compound & symmetry & system & functional & ionisation energy [eV] \\
\hline
NaGeSb & P63mc & (10-10) surface, 3.5 Å film & DFT (PBEsol) & 4.58 \\
Zr6PS9Te2 & - & free-standing 2D crystal, closely spaced dopants & r2SCAN meta-GGA & 5.98 \\
ZnCN2(11-20) surface & R-3m & 9.7 Å thick & r2SCAN meta-GGA & 5.68 \\
CsZnAs & C2/m & (010) surface, 4.2 Å film & HSE12s & 3.35 \\